{"compound": "famatinite Ga3AlAs4", "method": "DFT (PBEsol)", "volume [Å^3/atom]": 22.8}